Simulation summary

Formula; System; Theory; Remark; 0/-1 trap level above the valence band edge of 4H-SiC [eV]; EC − E(0/-1) for 4H-SiC [eV]; 0/-1 trap level above the valence band edge of amorphous SiO2 [eV]; (0/-1) charge transition level below the CBM of amorphous SiO2 [eV]
C_Si defect near the polar-face SiO2/4H-SiC interface; 0.8 Å into the 4H-SiC from interface 1, the Si face, (0001), of 4H-SiC against SiO2, at a site bonded to 3 C + 1 O; HSE; "one site in one model; a metastable level; this method missed its lab check"; 3.01; 0.13; 5.18; 2.29